Simulation summary

HSE06 gives In replacing Ga paired with a native Ga interstitial (In_Ga–Ga_i) in wurtzite GaN (P6_3mc, No. 186) (minimum-energy configuration at every charge state) (remark: not checked against measurements) a change in formation energy at a hydrostatic volume change of -1.5% (charge +3, Fermi level at the valence band top) of 409 meV, a change in formation energy at a hydrostatic volume change of +1.5% (charge +3, Fermi level at the valence band top) of -400 meV, a change in formation energy at -2% biaxial strain in the (001) plane (charge +3, Fermi level at the valence band top) of 1081 meV, a change in formation energy at +2% biaxial strain in the (001) plane (charge +3, Fermi level at the valence band top) of -599 meV, a change in formation energy at -1% strain under uniaxial stress along [100] in the most favourable orientation (charge +3, Fermi level at the valence band top) of 278 meV and a change in formation energy at +1% strain under uniaxial stress along [100] in the most favourable orientation (charge +3, Fermi level at the valence band top) of -89 meV.